DFT results

HSE06 hybrid DFT predicts that F6 Ge1 K2 Mn1 (#148) has a calculated band gap Eg of 4.65 eV.